Calculated properties

r2SCAN predicts that a (1 0 3)-oriented surface of EuCr₂As₂ (I4/mmm, No. 139) (outermost layer Cr, subsurface As) has a moment within spheres of topmost atoms (Cr) of 3.38 μB and a moment within spheres of topmost atoms (Eu) of 6.81 μB.